Simulation summary

orthorhombic iron manganese boride FeMnB2 (Pmn2_1, no. 31) | DFT (PBE) | N(E) within ~0.4 eV of EF: 0.580 states/eV per atom | spin polarisation of the electronic states near the Fermi level: -41.27 % | maximum site-projected spin moment: 1.822 Bohr magnetons
tetragonal intermetallic Co2NiPtCu4 (P4mm, no. 99), 2:2 superlattice | DFT (PBE) | N(E) within ~0.4 eV of EF: 0.839 states/eV per atom | spin polarisation of the electronic states near the Fermi level: -54.31 % | maximum site-projected spin moment: 1.694 Bohr magnetons
orthorhombic TiNbCo2Pt2Al2 (Pmmm, no. 47), 1:1 superlattice | DFT (PBEsol) (remark: doubtful: the average over energy may be far from the value at the Fermi level itself, and can even change the other way) | N(E) within ~0.4 eV of EF: 0.982 states/eV per atom
orthorhombic TiNbCuRuAl4 (Pmm2, no. 25), 1:1 superlattice | DFT (PBE) | N(E) within ~0.4 eV of EF: 0.610 states/eV per atom